Calculated properties

| Crystal | Symmetry | Theory | Remark | Mean electron mass [electron masses] |
|---|---|---|---|---|
| ordered Sr0.5Ba0.5O2 | C2/m | PBEsol+D3(BJ) | - | 0.59 |
| Ag2HgSnSe4 | I-42m | HISS | - | 0.09 |
| ordered MgSe1.5S0.5 | Pm | HSE06 | - | 0.21 |
| Cd4Pb2Se3STe2 | C2 | PBEsol+D3(BJ) | - | 0.31 |
| Ba5SnS6 | C2/m | PBEsol | doubtful | 0.45 |
| ordered Zn0.25Cd0.75Te0.75S0.25 | Cm | PBEsol | - | 0.07 |
| Rb2TlKH4 | Cmmm | r2SCAN | - | 0.54 |
| NaCd2GaSe4 | I-4 | PBEsol | - | 0.12 |
| Mg2GeSiN4 | I-4 | r2SCAN | - | 0.38 |
| AuAlSSe | I212121 | SG4 | - | 0.14 |
| MgIn2GeN4 | I-42m | MGGAC | - | 0.16 |
| La3Si2N3O4 | I-4m2 | r²SCAN+D3(BJ)-ATM | - | 0.51 |
| Rb2TeO4 (rubidium tellurate) | I4/mmm | LDA | - | 0.63 |
| ordered Sc0.4Ga0.2Al0.4N | R-3m | PBEsol | - | 0.38 |
| InGaAlP3 | Imm2 | PBEsol | doubtful | 0.17 |
| CsLi2RhCl6 | R-3 | PBEsol | doubtful | 2.37 |